DFT results

crystal	functional	remark	log10 k_des (s⁻¹) at 200 °C	log10 k_des (s⁻¹) at 300 °C	log10 k_des (s⁻¹) at 400 °C
WOI on W(110)	detailed balance with unit sticking on RPBE//rev-vdW-DF2	the same calculation in rev-vdW-DF2 missed its lab check on binding energies	-39.1	-29.0	-21.9
AlH(CH₃)I/θ-CuAl₂(001) (Al-terminated)	detailed balance with unit sticking on rev-vdW-DF2	this method missed its lab check on binding energies	-1.8	1.5	3.8
MoOBr on Mo(111)	detailed balance with unit sticking on optB88-vdW//rev-vdW-DF2	the same calculation in rev-vdW-DF2 missed its lab check on binding energies	-53.7	-41.1	-32.2
SiI3OH adsorbed on Si-terminated tetragonal WSi2(112)	detailed balance with unit sticking on optB88-vdW//rev-vdW-DF2	the same calculation in rev-vdW-DF2 missed its lab check on binding energies	9.1	10.6	11.6
cyclo[C(CH2CH3)(SiCl3)CHCHCHCH] adsorbed on Ni/Si-terminated NiSi(010) (axes b < a < c)	detailed balance with unit sticking on r2SCAN+rVV10//rev-vdW-DF2	the same calculation in rev-vdW-DF2 missed its lab check on binding energies	-6.1	-1.6	1.6
PH₃ adsorbed on the (111) facet of CoSi₂ with Si as the terminating layer	detailed balance with unit sticking on rev-vdW-DF2	this method missed its lab check on binding energies	4.3	6.4	7.8
Ni(CH₂CHCH₂)₂ adsorbed on the Al/Ni-terminated NiAl(110) surface	detailed balance with unit sticking on rev-vdW-DF2	this method missed its lab check on binding energies	7.8	9.5	10.7
MoOBr₂ adspecies on the Si termination of tetragonal MoSi₂(112)	detailed balance with unit sticking on rev-vdW-DF2	this method missed its lab check on binding energies; some starts fell apart, so it may be short-lived	-25.7	-17.9	-12.5
Ru(101̄1) with adsorbed cyclo-CH(CH₂CH₃)CH₂CH₂CH₂CH₂CH₂	detailed balance with unit sticking on optB88-vdW//rev-vdW-DF2	the same calculation in rev-vdW-DF2 missed its lab check on binding energies	4.7	6.8	8.2
I atom adsorbed on the Ni(111) surface	detailed balance with unit sticking on rev-vdW-DF2	this method missed its lab check on binding energies	-19.5	-13.6	-9.5
Si-terminated NiSi₂(111) slab with adsorbed cyclo[C(CH₂CH₃)CH₂CH₂CH₂CH]	detailed balance with unit sticking on rev-vdW-DF2	this method missed its lab check on binding energies	7.5	9.5	10.8
SiH3CH3 adsorbed on Si-terminated Mo3Si(110)	detailed balance with unit sticking on r2SCAN+rVV10//rev-vdW-DF2	the same calculation in rev-vdW-DF2 missed its lab check on binding energies	0.7	3.5	5.4